Calculated properties

1. BiCr₂O₈Y [F222, no. 22]: r²SCAN+U relative volume change on filling with lithium 3.8 %, average lithium insertion voltage 2.67 V, average Li binding energy at interstitial sites 2.67 eV/atom, incorporated Li content x (atoms/f.u.) 1, energy of the Li-filled structure relative to competing phases 110 meV per atom